With HSE06 on r2SCAN geometries, we obtain for an O atom (bonded to 2 In and 2 Zn; 3.13 Å from the defect) at an O vacancy (charge +2; the missing O was bonded to 4 In; nearest metals In at 2.2 Å, In at 2.5 Å, In at 2.6 Å, In at 2.6 Å and Zn at 2.9 Å) in amorphous In-Zn oxide (In:Zn = 1:3) (remark: such values missed their lab check; a learned potential made the glass) a quadrupole coupling C_Q of ¹⁷O of 2.80 MHz.
Calculations on the WF$_6$/β-Ga$_2$O$_3$(010) adsorption system, bare surface (undissociated, 0.73 molecules/nm²) with ωB97M-V//r2SCAN+rVV10 (remark: not checked against measurements; the surface is metastable, as it has a lower form; at best metastable, as a reacted form is lower in r2SCAN+rVV10; a bond of the surface opens) yield an adsorption energy (negative if bound) of -2.74 eV.
With transition-state theory on ωB97M-V//r2SCAN+rVV10, we obtain for the reaction H* + H* → H2(g) (recombinative desorption; both atoms leave one Ge atom) with both atoms from the first of two neighbouring top atoms that aren't dimerised (GeH-H and GeH-H) on H-covered Si(001)-2×1, with its top layer of Ge (surface cell area 2.36 nm²) (remark: r2SCAN+rVV10 missed its lab check on barriers) a log10 of the rate constant of crossing the barrier in s⁻¹ (400 °C) of 0.7, a log10 of the rate constant of crossing the barrier in s⁻¹ (600 °C) of 3.7, a log10 of the rate constant of crossing the barrier in s⁻¹ (800 °C) of 5.6 and a log10 of the rate constant of crossing the barrier in s⁻¹ (1000 °C) of 6.9.
With ωB97X-D3(BJ), we obtain for gaseous Ti(NHMe)4 (name: tetrakis(methylamido)titanium) a Hirshfeld charge on the Ti atom of 0.53 e, a least positive Hirshfeld charge on one methylamido ligand of -0.14 e and a most positive Hirshfeld charge on one methylamido ligand of -0.12 e.